With r2SCAN+rVV10, we obtain for Cs₂AgVSe₄ [#70] a nearest neighbours (V–Se) of 2.30 Å, a nearest neighbours (Ag–Se) of 2.60 Å and a nearest neighbours (Cs–Se) of 3.55 Å. Calculations on ordered Ba₀.₅Sr₀.₅Al₂O₄ [#44] with DFT (r2SCAN) yield a shear modulus of 53.1 GPa, a Young's modulus of 133 GPa, a Poisson ratio of 0.26, a density of 3.95 g/cm³, a hydrostatic bulk modulus of 90.0 GPa and a universal anisotropy index of 0.08. Calculations on PrZn₃ [#62] with DFT (r2SCAN) yield a plasma frequency of 3.14 eV, a rms Fermi velocity of 3.38 ×10⁵ m/s, a resistivity times mean free path of 18.8 ×10⁻¹⁶ Ω m², a lowest plasma frequency of 3.01 eV, a highest plasma frequency of 3.25 eV and a resistivity times mean free path along best axis of 18.1 ×10⁻¹⁶ Ω m². With DFT (r2SCAN), we obtain for Sc₃N₂ [#166] an interband ε2 (0.5 eV) of 5.3, an interband ε2 (0.75 eV) of 34, an interband ε2 (1 eV) of 22, an interband ε2 (1.25 eV) of 11, an interband ε2 (1.5 eV) of 10 and an interband ε2 (2 eV) of 7.4. Calculations on Pd₃Cu₂In [#65] with DFT (r2SCAN) yield an interband ε2 (0.5 eV) of 34, an interband ε2 (0.75 eV) of 20, an interband ε2 (1 eV) of 21, an interband ε2 (1.25 eV) of 21, an interband ε2 (1.5 eV) of 19 and an interband ε2 (2 eV) of 16. Calculations on ScTiTa₂C₄ [#10] with DFT (r2SCAN) yield a shear modulus of 210 GPa, a Young's modulus of 501 GPa, a Poisson ratio of 0.19, a density of 9.37 g/cm³, a hydrostatic bulk modulus of 270 GPa and a universal anisotropy index of 0.02. Calculations on Ti₄N₅ [#87] with DFT (r2SCAN) yield a wavelength (dip in reflectance) of 440 nm and a reflectance (dip in reflectance) of 33 %. Calculations on Cs₃CoI₅ [#62] with hybrid DFT (HSE06) yield a theoretical least direct gap of 3.30 eV and a theoretical band gap with spin-orbit coupling of 3.08 eV.